DFT results

crystal, case, functional, remark, segregation energy from the same sort of site in bulk NiSi (negative if bound) (most stable site) [eV]
(011)-twinned MnP-type NiSi with Si replaced by S at the twin boundary, 1.51 solute atoms per nm², RPBE, not checked against measurements, -0.18